compound, symmetry, observed, method, result
tetragonal Ag2WSe4, "I-42m, tetragonal", -, DD-r²SCANH with spin-orbit coupling, calculated band gap 1.87 eV
Heusler Co2TiSn(110), "Fm-3m, cubic", -, "BEEF-vdW, on RPBE's structures", adsorption energy of H by BEEF-vdW -0.68 eV; adsorption energy of CH3 by BEEF-vdW 0.28 eV; adsorption energy of H less that of CH3 by BEEF-vdW -0.96 eV
monoclinic Tl3BiTe, "P21/m, monoclinic", -, DFT-r2SCAN, density 8.86 g/cm³; energy above competing phases 24 meV/atom; cohesive energy 2.36 eV/atom; states at Fermi level 0.04 per eV per atom
ilmenite-type lithium metatantalate, -, LiTaO3 (R3c): band gap 4.8 eV, r²SCAN+U, calculated band gap 5.00 eV